With r²SCAN, we obtain for AgInGeS3 in Cmcm an electron density of states mass of 1.0 m_e, an effective density of conduction states at 300 K of 2.7e+19 per cm³, a distance to the next conduction band of 0.11 eV, a hole mass of 0.61 m_e, a hole density of states mass of 1.3 m_e and an effective density of valence states at 300 K of 3.6e+19 per cm³.